[HSE06 hybrid DFT] PdSrF₄ (space group I4/mcm): calculated band gap = 3.62 eV
[r2SCAN meta-GGA] Nb₂ZrN₄ (space group Cmcm): density = 7.04 g/cm³, energy above competing phases = 34 meV/atom, cohesive energy = 6.75 eV/atom, states at Fermi level = 0.46 per eV per atom